Simulation summary

compound	space group	system	method	remark	result
IrNi3Si4	R3, No. 146	manganese incorporated on the nickel sublattice, 1 in 12	HSE06	doubtful: it includes the strain energy of another functional's geometry	substitution energy 1.2 eV
Pt9CuIn2	P4/mmm	-	TM	-	reflectance at 589 nm 67.80 %; refractive index at 589 nm 2.881; extinction coefficient at 589 nm 4.553; refractive index at 193 nm 1.722; extinction coefficient at 193 nm 1.652
TaRuPtPd	Pmmm, No. 47	-	BEEF-vdW	-	density of states within about 0.4 eV of the Fermi level 0.603 states/eV per atom
Mg3Sc2Au2Zn	P-4m2	neutral Au-on-Sc antisite, 32-atom cell	r2SCAN	-	density of states within about 0.4 eV of the Fermi level 0.474 states/eV per atom
LaBiPbSnO6	R3, No. 146	-	PBEsol	-	bulk modulus 81 GPa
Na2TiTeO6	R-3	(11-20) surface, 10.8 Å film	HISS	-	computed smallest direct gap 4.623 eV
ordered InSe0.5S0.5 (100)	P2/m, No. 10	9.3 Å film	HSE06	-	work function 5.1 eV
TaPd6Al	P4/mmm, No. 123	neutral tantalum antisite on the aluminum site, 32-atom cell	HSE06	-	density of states within about 0.4 eV of the Fermi level 0.403 states/eV per atom